Relaxed structures from a DFT study of these cases:
- an O vacancy with added 2 H near the interface of HfO2/SiO2 on Si0.75Ge0.25(001) strained to Si
- an O vacancy near the interface of HfO2/SiO2 on Si0.75Ge0.25(001) strained to Si

They can include metastable forms and reference structures, such as a clean host or a free molecule. Learned potentials proposed many of the starting structures, and made any amorphous part.

A periodic cell (Ge22H5Hf33O130Si100, net moment 1 μB), relaxed in HSE06:
290
Lattice="10.8885 0 0 0 10.8885 0 1.0626 -0.3853 38.1647" pbc="T T T"
O 2.847 2.765 0.107
Si 4.051 3.861 0.237
O 8.317 8.141 0.155
Si 9.482 9.272 0.214
Si 1.602 1.746 0.344
Si 2.005 7.069 0.3
Si 4.072 9.397 0.293
Si 7.209 6.988 0.415
Si 7.502 1.805 0.506
Si 9.138 3.569 0.507
Si 0.251 8.144 1.51
Ge 2.833 0.061 1.561
Si 8.519 0.054 1.645
Si 5.679 2.781 1.624
Si 3.074 5.513 1.642
Ge 5.589 8.186 1.642
Ge 8.306 5.394 1.748
Ge 0.068 2.756 1.776
Si 4.3 1.384 2.949
Ge 1.56 4.221 2.999
Si 9.816 6.796 2.968
Si 1.521 9.526 2.982
Ge 7.021 9.622 2.978
Si 6.916 4.097 3.146
Si 4.337 6.808 3.119
Si 9.768 1.295 3.185
Ge 8.408 8.166 4.349
Si 5.617 0.053 4.38
Ge 2.934 2.745 4.36
Si 8.349 2.72 4.431
Si 0.205 5.515 4.439
Si 2.915 8.205 4.375
Si 0.262 -0.041 4.478
Si 5.653 5.48 4.522
Si 1.591 1.376 5.806
Si 6.98 1.377 5.758
Si 4.261 4.112 5.788
Si 9.737 4.105 5.78
Si 7.045 6.841 5.825
Si 1.568 6.86 5.759
Si 9.744 9.525 5.778
Si 4.286 9.562 5.767
Ge 8.362 0.012 7.138
Ge 5.615 2.726 7.148
Si 2.966 0.05 7.168
Si 0.212 2.742 7.155
Ge 2.91 5.49 7.162
Si 8.415 5.484 7.169
Si 5.664 8.216 7.156
Ge 11.07 8.153 7.175
Si 9.745 1.381 8.523
Si 1.544 4.111 8.545
Ge 7.004 4.136 8.538
Si 4.322 6.847 8.526
Ge 1.565 9.577 8.547
Si 4.296 1.374 8.586
Si 9.723 6.807 8.606
Si 7.015 9.545 8.564
Si 5.696 0.034 9.932
Si 11.031 0.011 9.919
Ge 8.366 2.71 9.941
Si 2.949 2.797 9.893
Si 5.641 5.511 9.919
Si 11.101 5.454 9.946
Ge 2.967 8.186 9.952
Si 8.363 8.197 9.953
Si 1.563 1.394 11.132
Si 9.711 4.119 11.279
Si 4.308 4.159 11.301
Si 1.56 6.819 11.321
Si 6.983 6.85 11.297
Si 4.383 9.563 11.288
Si 7 1.362 11.385
Si 9.684 9.56 11.374
Ge 2.991 0.114 12.521
Ge 11.058 2.649 12.54
Si 5.663 2.799 12.689
Si 2.976 5.532 12.683
Ge 8.346 5.488 12.683
Si 11.113 8.2 12.685
Si 8.31 0 12.822
Ge 5.667 8.196 12.774
Ge 1.576 4.059 13.869
Si 1.68 9.599 13.889
Si 4.323 1.42 13.988
Si 9.776 1.317 14.072
Si 6.993 4.105 14.129
Si 9.769 6.847 14.065
Si 4.219 6.88 14.189
Ge 7.012 9.527 14.38
Si 2.671 2.486 15.232
Si 10.925 5.198 15.224
Si 0.56 0.17 15.295
Si 8.705 2.968 15.307
Si 5.849 5.736 15.432
Si 3.214 8.689 15.402
Si 8.264 7.815 15.614
O 1.602 1.355 15.719
O 9.807 4.103 15.774
O 7.082 6.721 15.842
Si 5.206 9.889 15.978
H 0.789 5.798 16.343
H 5.011 0.313 16.643
O 8.156 2.21 16.646
O 3.057 3.295 16.579
O 11.178 10.253 16.702
O 2.355 8.535 16.826
O 5.149 5.38 16.86
O 8.881 8.048 17.123
H 5.692 8.983 17.074
Si 1.232 9.349 17.685
Si 2.585 3.38 18.122
O 6.464 3.52 18.083
Si 7.86 2.707 18.155
O 1.066 3.981 18.237
O 10.046 5.917 18.179
Si 5.317 4.638 18.275
Si 9.754 7.496 18.38
O 11.153 8.297 18.433
O 9.222 3.473 18.631
O 2.663 1.906 18.75
O 3.823 4.218 18.779
Si 10.499 4.487 18.811
O 1.976 10.26 18.799
O 7.488 1.474 19.105
O 5.941 5.563 19.449
Si 2.055 0.74 19.667
O 8.966 7.721 19.807
O 11.434 1.227 20.037
O 6.656 10.064 20.134
Si 7.524 0.534 20.405
O 10.707 4.705 20.385
O 9.111 0.232 20.623
O 2.912 0.558 21.017
Si 6.371 5.175 20.963
Si 10.381 1.006 21.215
O 7.809 4.516 21.244
Si 9.173 7.968 21.398
Hf 5.986 8.781 21.451
O 5.263 4.153 21.593
O 6.365 6.644 21.669
O 7.05 1.205 21.786
O 3.232 5.748 21.832
O 10.339 8.922 21.779
Hf 9.695 4.443 21.992
O 4.145 8.214 22.047
O 10.027 2.392 22.054
O 9.298 6.555 22.241
O 7.832 8.544 22.217
O 2.84 3.135 22.326
O 1.548 7.696 22.308
Si 3.872 4.357 22.354
O 11.04 0.26 22.494
Si 3.006 7.177 22.535
O 5.404 10.242 22.733
Hf 3.121 1.021 22.927
O 11.261 4.789 23.312
Hf 0.688 9.22 23.29
O 2.585 9.946 23.443
Hf 7.559 6.619 23.496
Hf 6.567 0.834 23.677
O 4.876 1.918 23.729
O 1.575 1.807 23.879
O 3.827 4.585 24.009
O 6.455 4.991 23.99
Hf 10.427 1.528 24.11
O 8.839 4.848 24.112
O 8.395 1.969 24.159
O 3.334 7.197 24.207
O 5.864 7.589 24.218
Hf 1.83 3.817 24.337
Hf 4.433 9.18 24.287
O 11.45 7.814 24.821
Hf 10.41 6.019 24.891
O 8.715 7.425 24.948
O 10.63 10.598 24.895
O 6.209 10.141 25.05
O 3.7 0.314 25.23
Hf 7.485 3.591 25.178
Hf 5.026 5.899 25.155
O 10.993 3.047 25.419
O 1.362 5.469 25.616
O 6.561 1.662 25.681
Hf 4.523 2.171 25.863
O 2.701 2.992 26.052
O 5.57 3.99 26.097
Hf 2.143 7.301 26.172
O 3.695 8.758 26.185
O 6.687 6.251 26.492
O 3.74 6.01 26.672
O 8.599 9.752 26.682
O 9.777 5.982 26.769
Hf 6.816 -0.259 26.911
Hf 8.29 7.564 26.946
O 1.448 0.757 27.02
O 1.27 9.105 27.034
Hf 10.518 10.413 26.95
O 7.973 3.737 27.073
Hf 3.01 10.454 27.072
O 9.921 1.44 27.205
Hf 0.928 2.695 27.321
O 4.681 0.885 27.507
O 6.494 8.81 27.722
Hf 6.501 4.903 28.061
O 1.929 6.885 28.228
O 9.964 7.918 28.183
O 7.25 1.125 28.339
O 10.376 3.897 28.362
Hf 8.863 2.482 28.541
O 2.232 3.769 28.481
O 4.899 3.668 28.638
Hf 3.369 5.454 28.655
O 8.016 6.157 28.709
Hf 9.949 5.842 28.908
O 5.208 6.385 29.007
O 2.763 9.699 29.034
O 10.613 10.312 29.03
Hf 0.822 8.494 29.137
Hf 5.586 1.866 29.362
O 0.914 1.852 29.522
O 7.29 3.449 29.571
Hf 5.761 8.322 29.552
O 5.395 10.47 29.81
O 3.722 1.493 30.06
O 11.056 6.921 30.273
O 9.258 1.852 30.429
Hf 2.349 2.955 30.364
O 2.884 5.091 30.538
O 7.373 8.206 30.536
Hf 10.885 0.469 30.743
Hf 3.599 10.351 30.683
O 9.538 4.629 30.917
O 0.897 9.341 31.044
O 4.407 8.468 31.058
O 5.85 2.476 31.406
Hf 7.923 3.222 31.56
O 1.941 0.829 31.764
O 1.06 3.668 31.827
Si 10.58 4.476 32.13
Si 7.711 8.395 32.101
O 3.508 3.372 32.222
O 7.071 4.906 32.248
Hf 11.158 7.847 32.302
O 9.877 0.082 32.44
O 2.396 7.197 32.422
O 9.169 7.832 32.358
O 7.465 9.937 32.488
Hf 2.513 5.17 32.62
Si 4.826 2.582 32.674
O 7.813 1.691 32.797
O 11.239 5.793 32.775
O 6.506 7.575 32.915
O 3.211 9.825 32.861
O 4.246 1.104 33.042
Si 8.41 0.232 33.091
O 4.732 5.938 33.106
Hf 4.055 7.937 33.122
Si 2.739 0.458 33.152
O 9.772 3.568 33.24
Si 6.38 5.926 33.254
O 5.426 3.294 34.012
O 11.186 8.697 34.096
O 1.919 0.769 34.469
O 2.441 5.189 34.581
O 8.264 0.051 34.714
O 7.189 5.831 34.666
Si 9.984 3.415 34.898
O 3.42 7.597 34.978
O 11.51 2.867 35.242
O 8.797 2.482 35.43
O 9.628 4.89 35.44
O 9.266 7.445 35.411
O 3.486 2.514 35.497
Si 5.11 2.772 35.539
Si 10.759 8.12 35.53
Si 1.955 1.938 35.601
Si 8.488 6.044 35.628
Si 2.445 6.437 35.602
Si 7.807 1.223 35.723
O 6.197 1.549 35.668
O 11.829 6.967 35.888
O 5.442 3.762 36.794
O 10.814 9.19 36.782
O 1.869 1.244 37.059
O 2.852 5.869 37.073
O 7.871 5.981 37.127
O 8.116 0.768 37.231
H 5.787 9.587 37.253
H 10.692 3.617 37.352
O 4.016 7.922 37.985

A periodic cell (Ge22H5Hf33O130Si100, charge -1), relaxed in HSE06:
290
Lattice="10.8885 0 0 0 10.8885 0 1.0626 -0.3853 38.1647" pbc="T T T"
O 2.852 2.751 0.132
Si 4.054 3.849 0.245
O 8.32 8.129 0.172
Si 9.485 9.26 0.211
Si 2.006 7.056 0.293
Si 4.077 9.386 0.297
Si 1.604 1.735 0.352
Si 7.21 6.977 0.416
Si 7.502 1.79 0.504
Si 9.139 3.554 0.512
Si 0.253 8.127 1.508
Ge 2.834 0.046 1.565
Si 8.521 0.04 1.643
Si 5.683 2.764 1.629
Si 3.072 5.502 1.642
Ge 5.591 8.172 1.645
Ge 8.304 5.378 1.749
Ge 0.068 2.74 1.783
Si 4.303 1.364 2.953
Ge 1.562 4.205 3
Si 9.818 6.778 2.966
Si 1.523 9.506 2.982
Ge 7.026 9.606 2.977
Si 6.919 4.079 3.15
Si 4.337 6.792 3.119
Si 9.768 1.276 3.187
Ge 8.409 8.146 4.348
Si 5.619 0.029 4.382
Ge 2.935 2.727 4.359
Si 8.35 2.699 4.433
Si 0.205 5.495 4.439
Si 2.916 8.186 4.376
Si 5.652 5.46 4.522
Si 0.262 10.827 4.477
Si 1.593 1.355 5.803
Si 6.981 1.353 5.757
Si 4.26 4.092 5.788
Si 9.74 4.081 5.78
Si 1.57 6.839 5.756
Si 7.047 6.817 5.825
Si 4.291 9.534 5.771
Si 9.745 9.503 5.776
Ge 8.36 -0.014 7.136
Ge 5.615 2.703 7.143
Si 2.971 0.03 7.162
Si 0.214 2.717 7.157
Ge 2.908 5.467 7.162
Si 8.415 5.457 7.167
Ge 11.072 8.131 7.169
Si 5.663 8.18 7.164
Si 9.742 1.354 8.521
Si 1.546 4.087 8.547
Ge 7.003 4.105 8.535
Si 4.323 6.804 8.54
Ge 1.575 9.552 8.534
Si 4.297 1.354 8.583
Si 9.728 6.779 8.596
Si 7.013 9.517 8.561
Si 5.694 0.011 9.926
Si 11.04 -0.017 9.9
Ge 8.36 2.682 9.941
Si 2.955 2.778 9.895
Si 11.098 5.427 9.945
Si 5.636 5.452 9.937
Ge 2.968 8.161 9.947
Si 8.364 8.159 9.938
Si 1.559 1.375 11.114
Si 9.701 4.095 11.276
Si 1.568 6.787 11.314
Si 6.988 6.804 11.283
Si 4.38 9.544 11.28
Si 9.701 9.52 11.337
Si 7.002 1.325 11.388
Si 4.317 4.097 11.351
Ge 2.963 0.089 12.495
Ge 11.059 2.634 12.522
Ge 8.327 5.441 12.694
Si 2.988 5.524 12.691
Ge 5.685 8.169 12.739
Si 11.101 8.155 12.664
Si 8.338 -0.051 12.774
Si 5.665 2.714 12.757
Ge 1.566 4.055 13.851
Si 1.655 9.566 13.855
Si 9.775 1.284 14.033
Si 4.29 1.313 14.064
Si 9.745 6.824 14.057
Si 6.983 4.067 14.178
Si 4.246 6.892 14.184
Ge 7.039 9.502 14.33
Si 2.635 2.486 15.207
Si 10.915 5.18 15.205
Si 0.549 0.146 15.268
Si 8.722 2.909 15.313
Si 3.271 8.758 15.339
Si 5.064 10.401 15.381
Si 5.843 5.739 15.46
Si 8.261 7.814 15.603
O 1.562 1.354 15.681
O 9.819 4.06 15.743
O 7.08 6.726 15.847
H 0.798 5.78 16.31
O 8.249 2.096 16.648
O 3.025 3.291 16.552
O 11.199 10.231 16.675
H 5.308 -0.057 16.784
O 2.49 8.665 16.801
O 5.119 5.423 16.879
O 8.923 8.071 17.076
Si 1.287 9.362 17.663
O 6.436 3.446 17.799
Si 7.844 2.691 18.109
Si 2.563 3.365 18.104
O 10.051 5.909 18.109
O 1.05 3.981 18.217
Si 5.33 4.555 18.225
Si 9.805 7.491 18.323
O 11.239 8.231 18.328
O 9.178 3.51 18.573
O 2.614 1.887 18.713
O 3.833 4.164 18.746
Si 10.475 4.489 18.785
O 1.938 10.266 18.825
O 7.426 1.583 19.174
O 6.065 5.298 19.439
H 5.468 7.899 19.413
Si 2.004 0.759 19.681
O 9.033 7.741 19.737
O 11.377 1.246 20.018
O 6.576 10.208 20.225
O 10.668 4.714 20.354
Si 7.473 0.628 20.478
O 9.061 0.296 20.643
O 2.839 0.613 21.034
Si 6.376 5.035 20.998
Hf 5.894 8.562 21.054
Si 10.352 1.037 21.227
O 7.813 4.41 21.325
Si 9.148 7.971 21.344
O 5.226 4.069 21.626
O 6.309 6.522 21.648
O 3.325 5.835 21.828
O 10.286 8.931 21.796
O 7.042 1.324 21.854
Hf 9.706 4.467 22.009
O 7.728 8.468 22.024
O 10.045 2.426 22.073
O 9.28 6.559 22.188
O 4.219 8.334 22.153
O 1.608 7.793 22.253
O 2.794 3.208 22.36
Si 3.86 4.403 22.387
O 11 0.276 22.497
Si 3.048 7.252 22.545
O 4.981 -0.205 22.838
Hf 3.198 1.021 22.942
O 11.274 4.838 23.317
Hf 0.668 9.254 23.285
Hf 7.53 6.675 23.448
O 2.518 10.008 23.538
Hf 6.442 0.944 23.694
O 1.575 1.822 23.918
O 4.844 2.166 23.862
O 3.793 4.675 24.03
O 6.453 5.041 24
Hf 10.43 1.561 24.114
O 8.841 4.891 24.106
O 8.4 2.048 24.204
O 3.328 7.248 24.21
O 5.874 7.622 24.242
Hf 4.465 9.263 24.238
Hf 1.83 3.824 24.335
O 11.442 7.837 24.798
Hf 10.409 6.044 24.89
O 8.705 7.455 24.927
O 10.607 10.626 24.904
O 6.282 10.161 24.957
Hf 7.499 3.642 25.172
Hf 5.03 5.961 25.159
O 3.744 0.402 25.289
O 10.976 3.101 25.431
O 1.352 5.514 25.633
O 6.548 1.688 25.732
Hf 4.516 2.265 25.941
O 2.679 3.055 26.09
O 5.587 4.066 26.129
Hf 2.147 7.349 26.142
O 3.692 8.817 26.152
O 6.682 6.303 26.522
O 3.739 6.064 26.679
O 8.594 9.773 26.691
O 9.747 6.011 26.767
Hf 6.815 -0.212 26.858
Hf 8.281 7.594 26.922
Hf 10.516 10.443 26.941
O 1.441 0.793 27.032
O 1.262 9.134 27.029
O 7.97 3.763 27.086
Hf 3.018 10.494 27.054
O 9.918 1.469 27.211
Hf 0.912 2.733 27.309
O 4.69 0.897 27.561
O 6.454 8.871 27.711
Hf 6.485 4.921 28.056
O 1.922 6.919 28.227
O 9.961 7.939 28.183
O 7.258 1.117 28.348
O 10.362 3.922 28.375
Hf 8.847 2.501 28.534
O 2.206 3.811 28.499
O 4.885 3.654 28.618
Hf 3.347 5.494 28.642
O 8.006 6.172 28.724
Hf 9.933 5.872 28.893
O 5.192 6.405 29.016
O 2.77 9.711 29.027
O 10.61 10.335 29.037
Hf 0.82 8.518 29.123
Hf 5.581 1.85 29.362
O 0.913 1.876 29.548
Hf 5.746 8.353 29.534
O 7.27 3.451 29.579
O 5.385 10.495 29.862
O 3.711 1.506 30.085
O 11.046 6.947 30.278
O 9.249 1.869 30.434
Hf 2.354 2.982 30.359
O 2.897 5.121 30.546
O 7.357 8.235 30.527
Hf 10.879 0.492 30.737
Hf 3.573 10.362 30.685
O 9.523 4.636 30.942
O 0.916 9.36 31.042
O 4.394 8.477 31.061
O 5.845 2.482 31.425
Hf 7.912 3.23 31.549
O 1.935 0.837 31.788
O 1.062 3.695 31.828
Si 10.576 4.49 32.141
Si 7.702 8.418 32.088
O 3.504 3.393 32.234
O 7.071 4.915 32.257
Hf 11.152 7.864 32.28
O 9.876 0.09 32.444
O 2.387 7.216 32.43
O 9.162 7.861 32.352
O 7.455 9.958 32.49
Hf 2.505 5.189 32.606
Si 4.82 2.599 32.684
O 7.82 1.712 32.817
O 11.229 5.813 32.781
O 6.508 7.591 32.914
O 3.219 9.84 32.883
Si 8.41 0.247 33.088
O 4.238 1.132 33.086
O 4.734 5.954 33.112
Hf 4.055 7.952 33.107
Si 2.738 0.47 33.166
O 9.796 3.573 33.265
Si 6.38 5.943 33.25
O 5.42 3.312 34.027
O 11.185 8.7 34.095
O 1.917 0.773 34.49
O 2.44 5.194 34.578
O 8.267 0.056 34.715
O 7.189 5.847 34.669
Si 9.992 3.421 34.911
O 3.426 7.606 34.983
O 11.515 2.875 35.276
O 9.269 7.447 35.425
O 3.488 2.519 35.53
O 8.81 2.485 35.456
Si 5.111 2.778 35.544
O 9.627 4.891 35.464
Si 10.766 8.12 35.523
Si 1.958 1.941 35.614
Si 8.487 6.048 35.628
Si 2.452 6.444 35.591
Si 7.811 1.227 35.721
O 6.202 1.559 35.678
O 11.838 6.974 35.9
O 5.445 3.759 36.811
O 10.813 9.187 36.786
O 1.871 1.237 37.074
O 2.857 5.864 37.066
O 7.864 5.982 37.129
O 8.112 0.758 37.233
H 5.794 9.577 37.26
H 10.703 3.61 37.365
O 4.019 7.912 37.995

A periodic cell (Ge22H4Hf33O130Si100), relaxed in r2SCAN:
289
Lattice="10.8885 0 0 0 10.8885 0 1.0626 -0.3853 38.1647" pbc="T T T"
O 2.814 2.787 0.083
O 8.281 8.159 0.12
Si 4.033 3.87 0.221
Si 9.464 9.277 0.191
Si 1.577 1.758 0.333
Si 1.986 7.069 0.286
Si 4.044 9.411 0.294
Si 7.191 6.989 0.398
Si 7.489 1.813 0.484
Si 9.122 3.592 0.49
Si 0.226 8.15 1.503
Ge 2.806 0.078 1.565
Si 8.502 0.067 1.639
Si 5.659 2.787 1.612
Si 3.056 5.525 1.642
Ge 5.568 8.194 1.632
Ge 8.285 5.411 1.747
Ge 10.935 2.773 1.768
Si 4.27 1.406 2.959
Ge 1.531 4.24 3.006
Si 9.783 6.82 2.979
Si 1.488 9.547 2.986
Ge 6.994 9.64 2.976
Si 6.886 4.118 3.144
Si 4.308 6.835 3.124
Si 9.737 1.324 3.189
Si 5.59 0.074 4.393
Ge 2.906 2.773 4.38
Si 8.314 2.75 4.449
Si 2.883 8.234 4.39
Ge 8.376 8.195 4.368
Si 0.229 -0.011 4.491
Si 0.177 5.542 4.454
Si 5.624 5.505 4.531
Si 1.556 1.41 5.83
Si 6.938 1.412 5.783
Si 4.228 4.148 5.813
Si 9.7 4.142 5.806
Si 1.532 6.897 5.784
Si 7.009 6.872 5.848
Si 4.252 9.592 5.794
Si 9.707 9.562 5.802
Si 2.933 0.091 7.203
Ge 8.325 0.054 7.167
Ge 5.572 2.762 7.189
Si 11.064 2.782 7.189
Ge 2.875 5.53 7.191
Si 8.376 5.525 7.208
Si 5.625 8.243 7.193
Ge 11.036 8.197 7.209
Si 4.24 1.427 8.644
Si 9.699 1.426 8.563
Si 1.505 4.162 8.583
Ge 6.962 4.174 8.583
Si 4.277 6.878 8.578
Si 9.683 6.86 8.648
Ge 1.529 9.627 8.589
Si 6.967 9.599 8.593
Si 5.654 0.087 9.982
Si 10.998 0.073 9.965
Ge 8.327 2.758 9.996
Si 2.88 2.852 9.967
Si 5.585 5.527 9.983
Si 11.065 5.506 9.993
Ge 2.928 8.236 10
Si 8.32 8.267 9.989
Si 1.473 1.475 11.235
Si 9.681 4.165 11.335
Si 6.933 6.908 11.313
Si 4.326 9.633 11.344
Si 4.252 4.181 11.408
Si 1.526 6.872 11.378
Si 9.65 9.636 11.418
Si 6.964 1.409 11.45
Ge 2.919 0.19 12.573
Ge 10.969 2.724 12.699
Ge 8.306 5.557 12.685
Si 11.065 8.267 12.722
Si 5.611 2.798 12.804
Si 2.922 5.594 12.777
Ge 5.63 8.248 12.8
Si 8.302 0.08 12.894
Si 1.581 9.703 13.938
Ge 1.52 4.139 14.003
Si 6.944 4.216 14.137
Si 9.703 6.915 14.083
Si 4.242 1.417 14.154
Si 9.634 1.442 14.292
Si 4.183 6.979 14.258
Ge 6.98 9.595 14.391
Si 10.853 5.307 15.304
Si 0.495 0.288 15.391
Si 2.627 2.595 15.371
Si 3.195 8.844 15.403
Si 8.532 3.17 15.527
Si 5.827 5.82 15.474
Si 5.004 10.483 15.46
Si 8.227 7.903 15.626
O 1.547 1.459 15.856
O 9.734 4.237 15.921
O 7.034 6.833 15.92
H 0.736 5.966 16.378
O 3.108 3.37 16.714
O 11.14 10.317 16.77
H 5.252 0.014 16.87
O 7.746 2.746 16.903
O 5.232 5.303 16.886
O 2.41 8.691 16.87
O 8.936 8.116 17.101
Si 1.257 9.464 17.736
O 10.079 5.968 18.218
Si 2.673 3.57 18.261
O 1.103 4.075 18.306
Si 9.797 7.553 18.357
Si 7.704 3.042 18.511
Si 5.295 5.202 18.498
O 11.187 8.377 18.484
O 9.246 3.535 18.838
O 2.026 10.426 18.786
O 6.568 4.195 18.852
O 3.82 4.56 18.897
Si 10.538 4.556 18.896
O 2.78 2.125 18.976
O 5.52 6.678 19.192
O 7.289 1.659 19.267
Si 2.091 0.871 19.724
O 8.897 7.728 19.738
O 11.432 1.3 20.007
O 6.684 9.912 20.043
Si 7.459 0.445 20.376
O 9.099 0.267 20.484
O 10.784 4.815 20.463
Hf 6.052 8.016 20.604
O 2.859 0.575 21.099
Si 10.368 0.988 21.158
Si 9.118 7.877 21.341
O 5.139 3.891 21.578
O 7.879 3.933 21.595
O 6.534 6.212 21.583
O 3.286 5.749 21.682
O 7.067 0.984 21.843
O 4.458 8.137 21.84
O 10.252 8.82 21.819
Si 6.511 4.639 21.937
O 1.757 7.88 22.039
O 7.661 8.315 22.014
O 10.116 2.351 22.076
Hf 9.806 4.387 22.052
O 9.271 6.452 22.163
O 2.697 3.123 22.345
Si 3.746 4.321 22.284
Si 3.158 7.226 22.333
O 11.007 0.181 22.426
O 4.959 10.63 22.87
Hf 3.258 0.966 22.992
Hf 0.742 9.186 23.201
O 11.309 4.771 23.367
Hf 7.632 6.749 23.523
O 6.478 4.877 23.627
O 2.59 9.924 23.561
Hf 6.459 0.827 23.699
O 4.934 2.129 23.885
O 3.78 4.635 23.921
O 1.601 1.709 23.964
O 3.405 7.216 24.016
Hf 10.477 1.45 24.076
O 8.439 1.96 24.173
O 8.84 4.902 24.179
O 5.905 7.516 24.201
Hf 4.529 9.168 24.168
Hf 1.867 3.715 24.361
O 11.544 7.734 24.681
Hf 10.472 5.975 24.926
O 8.835 7.489 24.932
O 6.31 10.035 24.95
O 10.649 10.517 24.861
Hf 5.029 5.844 25.049
Hf 7.583 3.525 25.118
O 3.77 0.415 25.314
O 10.999 3.036 25.424
O 1.424 5.445 25.655
O 6.614 1.562 25.779
O 5.671 4.015 25.889
Hf 4.615 2.187 26.089
O 2.752 2.994 26.082
Hf 2.195 7.311 26.054
O 3.736 8.739 26.07
O 6.812 6.132 26.304
O 3.821 6.018 26.582
O 8.623 9.693 26.694
O 9.815 5.951 26.783
Hf 8.318 7.539 26.937
Hf 10.535 10.378 26.906
Hf 6.808 10.566 26.869
O 1.481 0.72 27.013
O 8.035 3.641 27.022
O 1.268 9.039 26.968
Hf 3.046 10.4 27.003
O 9.959 1.403 27.172
Hf 0.956 2.654 27.298
O 4.811 0.604 27.567
O 6.5 8.687 27.679
Hf 6.523 4.783 27.914
O 5.056 3.227 28.178
O 1.971 6.885 28.163
O 9.945 7.869 28.22
O 7.367 0.959 28.37
O 10.409 3.855 28.362
Hf 8.898 2.408 28.525
O 2.306 3.721 28.468
Hf 3.303 5.47 28.588
O 7.983 6.077 28.641
Hf 9.927 5.784 28.918
O 5.224 6.2 28.916
O 2.779 9.627 28.985
O 10.641 10.276 29.007
Hf 0.83 8.455 29.106
Hf 5.677 1.661 29.352
O 0.946 1.81 29.497
O 7.289 3.377 29.52
Hf 5.771 8.182 29.506
O 5.453 10.352 29.869
O 3.761 1.409 30.02
O 11.115 6.852 30.243
Hf 2.395 2.884 30.344
O 9.304 1.835 30.426
O 3 5.037 30.497
O 7.371 8.089 30.508
Hf 3.61 10.256 30.638
Hf 10.916 0.428 30.724
O 9.526 4.625 30.877
O 4.381 8.33 30.98
O 0.932 9.296 31.02
O 5.844 2.461 31.367
Hf 7.921 3.187 31.519
O 1.968 0.795 31.741
O 1.067 3.661 31.747
Si 10.58 4.451 32.083
Si 7.717 8.332 32.07
O 3.493 3.302 32.228
O 7.086 4.872 32.215
O 9.182 7.773 32.321
Hf 11.176 7.806 32.281
O 9.89 0.038 32.416
O 2.397 7.147 32.396
O 7.482 9.883 32.432
Hf 2.522 5.123 32.587
O 7.802 1.641 32.744
Si 4.843 2.543 32.659
O 11.236 5.754 32.765
O 3.247 9.774 32.811
O 6.504 7.531 32.901
O 4.29 1.058 33.044
Si 8.412 0.187 33.054
Si 2.779 0.414 33.125
O 4.733 5.876 33.075
Hf 4.07 7.881 33.084
O 9.774 3.523 33.182
Si 6.382 5.874 33.234
O 5.446 3.276 33.988
O 11.195 8.673 34.064
O 1.953 0.714 34.447
O 2.449 5.147 34.551
O 7.189 5.781 34.649
O 8.249 0.016 34.679
Si 9.986 3.381 34.846
O 3.427 7.557 34.939
O 11.512 2.825 35.184
O 8.79 2.454 35.377
O 9.641 4.86 35.39
O 9.264 7.418 35.377
O 3.489 2.496 35.467
Si 5.114 2.76 35.52
Si 10.759 8.095 35.502
Si 1.962 1.904 35.566
Si 8.495 6.009 35.603
Si 2.447 6.401 35.575
Si 7.804 1.196 35.694
O 6.193 1.529 35.654
O 11.827 6.933 35.851
O 5.437 3.759 36.772
O 10.814 9.171 36.751
O 1.855 1.237 37.039
O 2.855 5.855 37.055
O 7.886 5.95 37.108
O 8.129 0.754 37.205
H 10.68 3.643 37.334
H 5.757 9.611 37.257
O 3.989 7.934 37.968
